Simulation summary

HSE06 gives vanadium (V, which isn't a vacancy) on Ti's site in rutile TiO2 in P42/mnm (charge 0, spin 1/2, about C2v symmetry, nucleus: Ti with 6 O at 1.94 to 1.98 Å, 3.58 Å from the atom with the most spin, mean of 4 alike) (remark: hardly checked against measurements for such a metal; its structure isn't quite that of the measured centre) a ⁴⁷Ti hyperfine matrix eigenvalue with the smallest absolute value of -1.80 MHz, a principal titanium-47 hyperfine parameter of intermediate magnitude of -1.82 MHz, a largest-magnitude principal value of the ⁴⁷Ti hyperfine tensor of -2.69 MHz and a core-polarization contribution to the ⁴⁷Ti isotropic hyperfine coupling of 0.36 MHz. HSE06 gives Mn on Ti's site in tetragonal SrTiO3 in I4/mcm (charge -2, spin 5/2, about Ci symmetry, nucleus: Ti with 6 O at 1.81 to 2.03 Å, 3.88 Å from the atom with the most spin, mean of 4 alike) (remark: hardly checked against measurements for such a metal; some of the distortion may be the host's own) a ⁴⁷Ti hyperfine matrix eigenvalue with the smallest absolute value of -0.02 MHz, a principal titanium-47 hyperfine parameter of intermediate magnitude of -0.04 MHz, a largest-magnitude principal value of the ⁴⁷Ti hyperfine tensor of -0.51 MHz and a core-polarization contribution to the ⁴⁷Ti isotropic hyperfine coupling of 0.41 MHz.